Within r²SCAN+rVV10, TlGeTe2 [#14] is found to have a theoretical density of 6.24 g/cm^3, a decomposition energy (negative if stable) of 25 meV atom⁻¹ and a cohesive energy (E_coh) of 3.03 eV/atom.

Sr2ReC2 [#62] was studied in DFT-PBEsol, where its theoretical density equals 6.31 g/cm^3 and its density of states at the Fermi level equals 0.24 per eV per atom.

Fe2CoIr [P4/mmm] was studied in DFT-r2SCAN, where its theoretical density equals 12.01 g/cm^3, its decomposition energy (negative if stable) equals 21 meV atom⁻¹, its cohesive energy (E_coh) equals 5.48 eV/atom and its density of states at the Fermi level equals 0.67 per eV per atom.

Within r²SCAN+rVV10, indium antimonide-IV [#63] is found to have a theoretical density of 7.03 g/cm^3, a decomposition energy (negative if stable) of 136 meV atom⁻¹, a cohesive energy (E_coh) of 2.79 eV/atom and a density of states at the Fermi level of 0.32 per eV per atom. Experiment gives InSb (F-43m) a cohesive energy of 523 kJ/mol (298 K, enthalpy of atomization at 25 C). Experiment gives InSb (cubic, F-43m) a density of 5.775 g/cm³ (300 K).

Within DFT-r2SCAN, Li2Ge3B12 [#131] is found to have a theoretical density of 3.69 g/cm^3, a decomposition energy (negative if stable) of 207 meV atom⁻¹ and a cohesive energy (E_coh) of 5.21 eV/atom.

V2TcFe [Fm-3m] was studied in DFT-r2SCAN, where its theoretical density equals 8.12 g/cm^3, its decomposition energy (negative if stable) equals 93 meV atom⁻¹, its cohesive energy (E_coh) equals 5.29 eV/atom and its density of states at the Fermi level equals 0.84 per eV per atom.

Within r²SCAN+rVV10, ordered Ga0.2Al0.8P [#36] is found to have a theoretical density of 2.71 g/cm^3, a decomposition energy (negative if stable) of 8 meV atom⁻¹ and a cohesive energy (E_coh) of 4.25 eV/atom.

LiSn2As2 [#166] was studied in DFT-r2SCAN, where its theoretical density equals 5.51 g/cm^3, its decomposition energy (negative if stable) equals 7 meV atom⁻¹, its cohesive energy (E_coh) equals 3.06 eV/atom and its density of states at the Fermi level equals 0.32 per eV per atom.

PtGeS [Pca21] was studied in r²SCAN+D4, where its theoretical density equals 9.79 g/cm^3 and its decomposition energy (negative if stable) equals -228 meV atom⁻¹.

YIn4GaN6 [Pmc21] was studied in DFT-r2SCAN, where its theoretical density equals 6.41 g/cm^3, its decomposition energy (negative if stable) equals 66 meV atom⁻¹ and its cohesive energy (E_coh) equals 4.21 eV/atom.

NaCl-type thulium monosulfide was studied in DFT-r2SCAN, where its theoretical density equals 8.43 g/cm^3, its decomposition energy (negative if stable) equals -25 meV atom⁻¹ and its density of states at the Fermi level equals 0.41 per eV per atom.

CoNiBe3 [I4mm] was studied in DFT-r2SCAN, where its theoretical density equals 5.70 g/cm^3, its decomposition energy (negative if stable) equals 21 meV atom⁻¹, its cohesive energy (E_coh) equals 4.46 eV/atom and its density of states at the Fermi level equals 0.21 per eV per atom.

Within DFT-PBEsol, Au5Si3 [Imm2] is found to have a theoretical density of 12.88 g/cm^3, a decomposition energy (negative if stable) of 150 meV atom⁻¹ and a density of states at the Fermi level of 0.32 per eV per atom.

Within r²SCAN+rVV10, Ba2ZnTeO6 [#166] is found to have a theoretical density of 6.72 g/cm^3, a decomposition energy (negative if stable) of 8 meV atom⁻¹ and a cohesive energy (E_coh) of 4.86 eV/atom.

Within DFT-r2SCAN, MoTc6Ge [#187] is found to have a theoretical density of 10.93 g/cm^3, a decomposition energy (negative if stable) of 134 meV atom⁻¹, a cohesive energy (E_coh) of 5.82 eV/atom and a density of states at the Fermi level of 0.77 per eV per atom.

Within DFT-r2SCAN, Tl2Zn3Te4 [#15] is found to have a theoretical density of 7.01 g/cm^3, a decomposition energy (negative if stable) of 43 meV atom⁻¹ and a cohesive energy (E_coh) of 2.42 eV/atom.